Simulation summary

According to DFT (r2SCAN), ZnCo₂Mo in Fm-3m, No. 225 has an absorption cross section per unit volume of a small sphere in water from 400 to 700 nm of 6.8 μm²/μm³ and an absorption cross section per unit volume of a small sphere in water from 700 to 1350 nm of 1.5 μm²/μm³.
According to DFT (r2SCAN), InZnPtLa₂ in P2₁/m, No. 11 has an absorption cross section per unit volume of a small sphere in water from 400 to 700 nm of 19 μm²/μm³ and an absorption cross section per unit volume of a small sphere in water from 700 to 1350 nm of 5.3 μm²/μm³.
According to DFT (r2SCAN), Rh₄MgCa₂As₃ in P-4m2, No. 115 has an absorption cross section per unit volume of a small sphere in water from 400 to 700 nm of 22 μm²/μm³ and an absorption cross section per unit volume of a small sphere in water from 700 to 1350 nm of 5.6 μm²/μm³.
At the DFT (r2SCAN) level, In₂LaCa₃ in Pmc2₁, No. 26 shows an absorption cross section per unit volume of a small sphere in water from 400 to 700 nm of 27 μm²/μm³ and an absorption cross section per unit volume of a small sphere in water from 700 to 1350 nm of 5.8 μm²/μm³.
At the r2SCAN+rVV10 level, La2BeSb4 in P-4m2 shows an absorption cross section per unit volume of a small sphere in water from 400 to 700 nm of 14 μm²/μm³ and an absorption cross section per unit volume of a small sphere in water from 700 to 1350 nm of 7.3 μm²/μm³.
According to DFT (r2SCAN), RhRu₂Ni₂ in C2/m, No. 12 has an absorption cross section per unit volume of a small sphere in water from 400 to 700 nm of 6.6 μm²/μm³ and an absorption cross section per unit volume of a small sphere in water from 700 to 1350 nm of 1.7 μm²/μm³.
According to DFT (r2SCAN), Pd₂NiCa₂ in Immm, No. 71 has an absorption cross section per unit volume of a small sphere in water from 400 to 700 nm of 20 μm²/μm³ and an absorption cross section per unit volume of a small sphere in water from 700 to 1350 nm of 6.4 μm²/μm³.
At the DFT (r2SCAN) level, Sr2Ni4InAs3 in P-4m2 shows an absorption cross section per unit volume of a small sphere in water from 400 to 700 nm of 27 μm²/μm³ and an absorption cross section per unit volume of a small sphere in water from 700 to 1350 nm of 7.8 μm²/μm³.
According to DFT (r2SCAN), ZnCuY in Pnma, No. 62 has an absorption cross section per unit volume of a small sphere in water from 400 to 700 nm of 27 μm²/μm³ and an absorption cross section per unit volume of a small sphere in water from 700 to 1350 nm of 4.1 μm²/μm³.
At the DFT (r2SCAN) level, ordered Ni₃As₀.₅P₀.₅ in Amm2, No. 38 shows an absorption cross section per unit volume of a small sphere in water from 400 to 700 nm of 18 μm²/μm³ and an absorption cross section per unit volume of a small sphere in water from 700 to 1350 nm of 6.1 μm²/μm³.
At the r2SCAN+rVV10 level, FeLa₃Sb in Pm-3m, No. 221 shows an absorption cross section per unit volume of a small sphere in water from 400 to 700 nm of 12 μm²/μm³ and an absorption cross section per unit volume of a small sphere in water from 700 to 1350 nm of 7.6 μm²/μm³.
At the DFT (r2SCAN) level, Al₁₁Ga₃ in Immm, No. 71 shows an absorption cross section per unit volume of a small sphere in water from 400 to 700 nm of 3.6 μm²/μm³ and an absorption cross section per unit volume of a small sphere in water from 700 to 1350 nm of 1.0 μm²/μm³.
According to DFT (r2SCAN), Y3S4 in I4/mmm has an absorption cross section per unit volume of a small sphere in water from 400 to 700 nm of 4.3 μm²/μm³ and an absorption cross section per unit volume of a small sphere in water from 700 to 1350 nm of 26 μm²/μm³.
According to DFT (r2SCAN), V₃Nb₂Si in R-3m, No. 166 has an absorption cross section per unit volume of a small sphere in water from 400 to 700 nm of 12 μm²/μm³ and an absorption cross section per unit volume of a small sphere in water from 700 to 1350 nm of 4.1 μm²/μm³.
At the DFT (r2SCAN) level, Ga₃Ca₄Ge in Pmm2, No. 25 shows an absorption cross section per unit volume of a small sphere in water from 400 to 700 nm of 19 μm²/μm³ and an absorption cross section per unit volume of a small sphere in water from 700 to 1350 nm of 8.1 μm²/μm³.
At the DFT (r2SCAN) level, Ni₈SbAs₂ in C2/m, No. 12 shows an absorption cross section per unit volume of a small sphere in water from 400 to 700 nm of 18 μm²/μm³ and an absorption cross section per unit volume of a small sphere in water from 700 to 1350 nm of 4.8 μm²/μm³.
According to DFT (r2SCAN), YScIr4 in F-43m has an absorption cross section per unit volume of a small sphere in water from 400 to 700 nm of 8.6 μm²/μm³ and an absorption cross section per unit volume of a small sphere in water from 700 to 1350 nm of 3.1 μm²/μm³.
According to DFT (r2SCAN), Co₂MnLa in R-3m, No. 166 has an absorption cross section per unit volume of a small sphere in water from 400 to 700 nm of 19 μm²/μm³ and an absorption cross section per unit volume of a small sphere in water from 700 to 1350 nm of 4.9 μm²/μm³.
According to DFT (r2SCAN), NbMn₂Si in Fm-3m, No. 225 has an absorption cross section per unit volume of a small sphere in water from 400 to 700 nm of 9.7 μm²/μm³ and an absorption cross section per unit volume of a small sphere in water from 700 to 1350 nm of 5.2 μm²/μm³.
At the DFT (r2SCAN) level, Ni5GaAs2 in Immm shows an absorption cross section per unit volume of a small sphere in water from 400 to 700 nm of 21 μm²/μm³ and an absorption cross section per unit volume of a small sphere in water from 700 to 1350 nm of 4.5 μm²/μm³.
At the DFT (r2SCAN) level, DyRh3Si2 in P6/mmm shows an absorption cross section per unit volume of a small sphere in water from 400 to 700 nm of 21 μm²/μm³ and an absorption cross section per unit volume of a small sphere in water from 700 to 1350 nm of 3.7 μm²/μm³.
According to DFT (r2SCAN), In₃RhMg₂ in Pmma, No. 51 has an absorption cross section per unit volume of a small sphere in water from 400 to 700 nm of 12 μm²/μm³ and an absorption cross section per unit volume of a small sphere in water from 700 to 1350 nm of 4.2 μm²/μm³.
At the DFT (r2SCAN) level, Al₄Zn₂La in Cmmm, No. 65 shows an absorption cross section per unit volume of a small sphere in water from 400 to 700 nm of 9.8 μm²/μm³ and an absorption cross section per unit volume of a small sphere in water from 700 to 1350 nm of 2.8 μm²/μm³.
At the DFT (r2SCAN) level, AlHf₂N MAX phase shows an absorption cross section per unit volume of a small sphere in water from 400 to 700 nm of 12 μm²/μm³ and an absorption cross section per unit volume of a small sphere in water from 700 to 1350 nm of 6.0 μm²/μm³.